{"formula": "orthorhombic PtAu", "sg": "Cmmm", "case": "(100) face, 5.6 Å film", "xc": "LDA", "work function Φ [eV]": 5.32}
{"formula": "NbPt", "case": "(100) film, about 9 Å thick, with Ti for the outermost Nb", "xc": "PBEsol+SOC", "work function Φ [eV]": 4.47}
{"formula": "Rh2ZnGe", "sg": "Fm-3m", "case": "(110) surface, 4.2 Å film", "xc": "PBEsol", "work function Φ [eV]": 4.86}
{"formula": "tetragonal V3Si2", "sg": "P4/mbm", "case": "(100) face, 9.5 Å film", "xc": "LDA", "work function Φ [eV]": 4.43}